Computed values

Formula, Case, Functional, Remark, Ground-state partial charge on Al from Bader analysis [e], "Bader charge on core-ionised Al, counting the hole's positive charge [e]"
bare AlN(10-10), "surface Al atom (bonded to 3 N, and to N of the adsorbate; level with the adsorbate-free surface's top heavy atom; one of 2 alike) beside adsorbed HfCp(NMe2)3 (with a ligand detached from its metal), coverage 0.59 per nm²", r²SCAN on r²SCAN+rVV10 geometries, "partly dissociated, with a bond stretched by over 18%; at best metastable, as a reacted form is lower", 2.40, 2.67
clean surface of Al2O3 in the amorphous phase, "surface Al atom (bonded to 3 O, and to Cl of the adsorbate; 0.2 Å below the adsorbate-free surface's top heavy atom) beside intact adsorbed ZrCl4, adsorbed at an areal density of 0.90/nm²", r²SCAN on r²SCAN+rVV10 geometries, "one small patch, and a learned potential made the glass; at best metastable, as a reacted form is lower", 2.46, 2.87